Computed values

Q: What does PBEsol+DMFT give for a neutral vacant Te site (Va$_{Te}$) (site 3 of 4) in Mo$_{2}$VReTe$_{8}$ (Imm2, orthorhombic) (24-atom simulation cell)?
A: The largest long-lived d-shell local moment in the paramagnetic state is 0.190 μ_B and the highest instantaneous on-site magnetic moment of the d electrons is 1.911 μ_B.

Q: What does PBEsol+DMFT give for cubic Laves phase TiCr$_{2}$?
A: The largest long-lived d-shell local moment in the paramagnetic state is 0.143 μ_B and the highest instantaneous on-site magnetic moment of the d electrons is 1.987 μ_B.